First-principles data

## Sn₄Pd₆Sr (112̄2) (#187)
PBEsol results
vacuum work function: 4.04 eV

## Cd₂MgTe₃ (#9)
DD-r2SCANH with spin-orbit coupling results
Eg^dir − Eg (DD-r2SCANH): 0.00 eV

## Rb₆Si₁₀O₂₃ (131) (#38)
r2SCAN results
remark: perhaps lowered by a distortion
γ_surf: 1.06 J m-2

## NiMnSi₂ (#11), double counting: fixed, bands: r2scan, kelvin: 600
r2SCAN+DMFT at 600 K with a fixed double counting results
resistivity change with the assumed scattering rate scaled by 0.1: 56 %

## BaSn3 (P63/mmc)
isotropic Eliashberg theory in PBEsol results
superconducting Tc within the isotropic approximation to Eliashberg theory: 1.5 K

## TiSe₅ (#63)
r2SCAN+D4 results
remark: only rough, in a semimetal
Ep,mid/Ep,max of the three principal plasma energies: 0.57

## Na₅AsSe₄Br₂ (#38)
r2SCAN+rVV10 results
ρ_calc: 3.30 g/cm³
decomposition energy ΔEd (compound minus competing phases): 58 meV atom⁻¹
crystal binding energy relative to isolated atoms: 2.98 eV per atom

## Ti₃Mn₂O₈ (#12)
r2SCAN+U results
ρ_calc: 4.29 g/cm³
decomposition energy ΔEd (compound minus competing phases): 35 meV atom⁻¹